Calculated properties

[PBEsol] NbZrHf2O8 in Amm2: longest Hf–X distance (X = first-shell neighbor) = 2.397 Å
[PW91] Ti2Nb3N5 in I4/mmm: calculated Eg = 0.00 eV
[MACE-MPA-0 (machine-learned potential)] MgSrLi2AsPO8 in P3: bulk modulus B0 = 87 GPa
[PBEsol] Bi2La in Cmce, -1% biaxial strain in the (010) plane: cell volume per atom = 31.3 Å^3/atom
[PET-OMAD-S (machine-learned potential)] Mo3Ti2HfN6 in P3m1: E_f = -1.11 eV atom⁻¹
[r²SCAN] wurtzite indium(III) nitride, +1% biaxial strain in the (11-20) plane: minimum optical phonon frequency ω_min at the Γ point (imaginary modes negative) = 84.79 1/cm
[B3LYP] half-Heusler BiCoZr, +1.5% uniaxial strain along [110], other dimensions held: calculated smallest direct gap = 2.805 eV
[GFN1-xTB (tight binding)] ZrSe2 (zirconium diselenide) in P-3m1 (remark: doubtful: it relaxed to a cell whose proportions differ from the given one's by over 8%): minimum optical phonon frequency ω_min at the Γ point (imaginary modes negative) = 130.2 1/cm
[rev-vdW-DF2] As4SeO in Pc, at 1 GPa: unit cell dimension a = 6.190 Å, lattice parameter b = 10.71 Å, cell parameter along the c axis = 3.762 Å, mass density = 5.511 g/cm³, mean NN distance = 2.280 Å, min. O–1NN distance = 1.728 Å
[PBE] BiAlO3 in R3m, -3% biaxial strain in the (0001) plane: calculated Eg = 2.58 eV
[r²SCAN+rVV10] Pd2HfTe4Se2 in P3m1: DOS within ~0.2 eV of EF = 0.442 states/eV per atom
[rev-vdW-DF2] MoReSe4 in P-6m2: total magnetic moment per atom = 0.06 Bohr magnetons per atom